First-principles data

We ran r²SCAN on AlCePt2Si (P4/nmm) and found that its distance between the nearest platinum and silicon atoms is 2.38 Å, its distance between the nearest platinum and aluminum atoms is 2.55 Å and its distance between the nearest cerium and platinum atoms is 3.22 Å.
We ran r²SCAN on CaSc4Pt5 (P4/mmm) and found that its calcium electric field gradient (Vzz) is -2.25 ×10²¹ V/m², its (Vxx − Vyy)/Vzz at the Ca site is 0.00, its abs(CQ) for Ca is 2.22 MHz and its frequency of the uppermost Ca NQR line is 0.475 MHz.
When Al2CO (P-4m2) is calculated with HSE, the calculated minimum direct band gap is 2.33 eV and the calculated energy gap including spin-orbit interaction is 1.94 eV.
When Al2Au8Mn (P-1) is calculated with r²SCAN, the C24 is 2.2 GPa, the C25 is 1.7 GPa, the C26 is 13.0 GPa, the C34 is -6.6 GPa, the C35 is -13.4 GPa and the C36 is 3.0 GPa.
We ran r²SCAN on ScIrGe (P4/nmm) and found that its Sc 3d electron count per atom (filled states) is 1.8, its mean energy of the filled scandium 3d states measured from the Fermi level is -2.21 eV, its Ir 5d electron count per atom (filled states) is 8.0, its mean energy of the filled iridium 5d states measured from the Fermi level is -3.35 eV, its Ge 4s electron count per atom (filled states) is 1.4 and its mean energy of the filled germanium 4s states measured from the Fermi level is -9.39 eV.
We ran r²SCAN on AlIn4Mg3Sr2 (P-4m2) and found that its imaginary part of the interband dielectric function at 0.5 eV is 37, its imaginary part of the interband dielectric function at 0.75 eV is 23, its imaginary part of the interband dielectric function at 1 eV is 25, its imaginary part of the interband dielectric function at 1.25 eV is 22, its imaginary part of the interband dielectric function at 1.5 eV is 22 and its imaginary part of the interband dielectric function at 2 eV is 21.
When Al3InY3 (C2/m) is calculated with r²SCAN, the Js is 0.076 T and the spin polarization ratio at the Fermi level is 11 %.
When Ca5Ag4 (C2/m) is calculated with r²SCAN (remark: metallic, and in good metals electrons carry most of the heat), the K/G is 2.75, the longitudinal sound velocity vL is 3.43 km/s, the shear sound velocity is 1.70 km/s, the Debye sound velocity vD is 1.90 km/s, the ΘD is 185 K and the amorphous limit of the lattice thermal conductivity is 0.40 W/m-K.
We ran r²SCAN on CoNb4S8 (P6_3/mmc) and found that its ħω_p is 1.53 eV, its root-mean-square Fermi velocity is 2.24 ×10⁵ m/s, its resistivity–mean free path product (ρλ) is 49.9 ×10⁻¹⁶ Ω m², its minimum plasma frequency is 0.91 eV, its largest principal plasma frequency is 1.76 eV and its product of bulk resistivity and mean free path (ρ0λ) along the optimal axis is 38.5 ×10⁻¹⁶ Ω m².
When DyNi2B2 (C2/c) is calculated with r²SCAN, the mean Bader atomic volume of dysprosium is 15.2 Å³, the mean Bader atomic volume of nickel is 12.8 Å³ and the mean Bader atomic volume of boron is 9.4 Å³.
We ran r²SCAN on Al7Cu5Mg (Imm2) and found that its ε′(633 nm) is -6.7 and its imaginary relative permittivity (2nk) at 633 nm is 37.
When C12H7Cl4NO2S (P-1) is calculated with r2SCAN+rVV10, the effective mass mn* for electrons 7° away from [1−10] is 1.1 mₑ, the effective mass mn* for electrons 7° away from [110] is 3.2 mₑ and the electron m* at 2° relative to the a–b plane normal is 38 mₑ.
When Mg2Pd5Au2 (C2/m) is calculated with r²SCAN, the E_form is -0.45 eV per atom.
We ran r2SCAN+rVV10 on C18H28Cl4N4O10S2Zn (P-1) and found that its a-axis hole mass mh,a is 1.8 mₑ and its hole effective mass at 2° from the normal to the ac plane is 30 mₑ.
When CuNiCr4Se8 (F-43m) is calculated with r²SCAN, the mean Bader atomic volume of copper is 14.8 Å³, the mean Bader atomic volume of nickel is 14.3 Å³, the mean Bader atomic volume of chromium is 10.5 Å³ and the mean Bader atomic volume of selenium is 25.9 Å³.
We ran r2SCAN+rVV10 on C16H10CdN6S2 (P-1) and found that its CBM effective mass is 9.10 mₑ.
We ran r2SCAN+rVV10 shifted to the HSE06 gap on C9H3Cl3N4O5 (P21) and found that its direct optical absorption onset E_onset at 1 μm⁻¹ is 3.76 eV, its calculated absorption edge offset above Eg is 0.07 eV, its direct optical absorption onset E_onset at 10 μm⁻¹ is 3.94 eV, its linear absorption coefficient (direct transitions, 589 nm) is 0.00 per μm and its maximum theoretical PV efficiency for a 0.5-micrometer-thick absorber (direct absorption only) is 0.4 %.
We ran r²SCAN on InLaMgSr (P4mm) and found that its strontium electric field gradient (Vzz) is -1.65 ×10²¹ V/m², its (Vxx − Vyy)/Vzz at the Sr site is 0.00, its abs(CQ) for Sr is 12.2 MHz, its frequency of the uppermost Sr NQR line is 2.03 MHz, its lanthanum electric field gradient (Vzz) is 4.43 ×10²¹ V/m² and its (Vxx − Vyy)/Vzz at the La site is 0.00.
When Cl8Co2Cs3Rb (P-3m1) is calculated with r2SCAN+U+rVV10 shifted to the HSE06 gap, the direct optical absorption onset E_onset at 1 μm⁻¹ is 4.74 eV, the calculated absorption edge offset above Eg is 0.08 eV, the direct optical absorption onset E_onset at 10 μm⁻¹ is 5.03 eV, the linear absorption coefficient (direct transitions, 589 nm) is 0.00 per μm and the maximum theoretical PV efficiency for a 0.5-micrometer-thick absorber (direct absorption only) is 0.0 %.
When C12H17Cl2NO4 (P-1) is calculated with r2SCAN+rVV10 shifted to the HSE06 gap, the refractive index in the long-wavelength limit is 1.75, the optical dielectric constant is 3.07, the n(589 nm) is 1.87, the birefringence in the long-wavelength limit is 0.415, the birefringence at 589 nm is 0.596 and the direct optical absorption onset E_onset at 1 μm⁻¹ is 2.31 eV.
When BIr2PdSc (P4/mmm) is calculated with r²SCAN, the E_form is -0.69 eV per atom.
When Al4Au3GeLa2 (P-4m2) is calculated with r²SCAN, the E_form is -0.79 eV per atom.
When Cl3Cu3GdH6O6 (P-3m1) is calculated with r²SCAN, the distance between the nearest oxygen and hydrogen atoms is 0.98 Å, the distance between the nearest copper and oxygen atoms is 1.97 Å, the distance between the nearest hydrogen and chlorine atoms is 2.33 Å and the distance between the nearest gadolinium and oxygen atoms is 2.40 Å.
We ran r²SCAN on Ag3PtY2 (Pmm2) and found that its E_form is -0.50 eV per atom.